Crystal, Case, Method, Remark, "ΔE per O → NH substitution vs. the bare slab (NH3 in, H2O out, negative if favorable) [eV]"
isolated slab with 6 metal-atom layers built from bulk non-polar Pbcn ZrO2 in the (100) orientation, "top and bottom surfaces each with 1 O swapped for as many NH per 29 Å², Miller indices of the 5.0 × 5.6 × 5.2 Å cell", HSE06 on r²SCAN+rVV10 geometries, not checked against measurements; the Pbcn crystal isn't quite a minimum; the bare film is only metastable; it may have no barrier to the lower form; only metastable, 0.758